Calculated properties

La2Ta2O7Br2 (C2/m) / HSE06 / calculated minimum direct band gap 3.92 eV / D_calc 7.49 g cm⁻³ / energy relative to competing phases 36 meV atom⁻¹
AgBaGdTe3 (Cmcm) / PBE / calculated minimum direct band gap 0.66 eV